DFT results

Q: What does HSE06 give for Ni₂Ta₅ (I4/mmm) (on the lattice of Ta5Pd2)?
A: The density of states within about 0.2 eV of the Fermi energy is 0.793 states/eV per atom.

Q: What does LDA give for Hf3MoRu2 (P4/mmm)?
A: The density of states within about 0.2 eV of the Fermi energy is 0.634 states/eV per atom.

Task: estimate the HISS result for AcF₂I (P-3m1) (-0.8% uniaxial strain along [1-100]).
Answer: calculated minimum direct band gap 5.785 eV

Task: estimate the HSE06 result for Cs2KRbTe2 (P-4m2).
Answer: electron effective mass 0.32 m_e

Q: What does HSE06 give for Sc6TaSbO2 (Fm-3m)?
A: The ΔE_f is -1.33 eV/atom.

Q: What does WC give for CuO (P4₂/mmc)?
A: The density of states within about 0.2 eV of the Fermi energy is 0.562 states/eV per atom and the average Fermi velocity is 2.929 10⁵ m/s.

Q: What does HSE06 give for PtNa₂ (Fm-3m)?
A: The calculated VBM–CBM gap is 1.06 eV.

Task: estimate the RS-DDH result for Sr₂P₂O₂S₃ (C2/m).
Answer: calculated VBM–CBM gap 1.45 eV

Q: What does LDA give for Ca2SnSe3 (P-3m1)?
A: The calculated minimum direct band gap is 1.155 eV.

Q: What does r2SCAN give for ordered Cs₀.₅K₀.₅H (R3m)?
A: The static k value is 7.6.

Q: What does r2SCAN give for In2ScAl2N5 (R3m)?
A: The ΔE_f is -0.93 eV/atom.

Q: What does HISS+SOC give for Al₄InN₂P₃ (R3m) (+3% biaxial strain in the (10-10) plane)?
A: The average volume per atom is 17.6 A^3/atom.